Q: What does r2SCAN ΔSCF on r2SCAN+rVV10 geometries give for a surface Hf atom (bonded to 5 O, and to N of the adsorbate; 0.8 Å below the adsorbate-free surface's top heavy atom) beside intact adsorbed HNMe2 on bare monoclinic HfO2(001) (coverage 0.95 per nm²) (remark: its lab check passed, but had no case like this; the surface is metastable, as it has a lower form; less sure for a transition metal in a compound)?
A: The Hf 4f7/2 core-level shift with respect to the substrate line is -0.01 eV, the initial-state contribution to the substrate-referenced hafnium 4f7/2 binding-energy shift is -0.12 eV and the Hf 4f7/2 core-level shift from the substrate line (final-state part only) is 0.11 eV.